{"formula": "AgCu7", "sg": "P-6m2", "xc": "WC", "DOS near EF (about ±0.2 eV) [states/eV per atom]": 0.322}